First-principles data

We ran hybrid DFT (HSE06) on BiGaS3 (Ama2) and found that its theoretical E_gap is 2.4 eV.